First-principles data

Experimentally, unstrained SiO2 (hexagonal quartz-like) has a density of 2.65 g/cm³. Experimentally, unstrained SiO2 (β-tridymite (intermediate), P6322) has a = 5.01 Å. With DFT (PBE), we obtain for SiO2 (silicon(IV) oxide) (P6322) (-1.2% biaxial strain in the (0001) plane) a lattice parameter along the a axis of 5.050 Å, a c of 8.652 Å, a mass per unit volume of 2.089 g/cm3, a mean nearest-neighbour (NN) spacing of 1.620 Å, a minimum first-shell distance around O of 1.615 Å and a largest O–ligand distance in the first coordination shell of 1.624 Å.

Calculations on Ag1 Cu7 O4 (P2/m) (+1.5% biaxial strain in the (010) plane, other dimensions held) with DFT (PBEsol) (remark: doubtful) yield a directionally averaged hole effective mass (harmonic mean) of 0.641 m_0.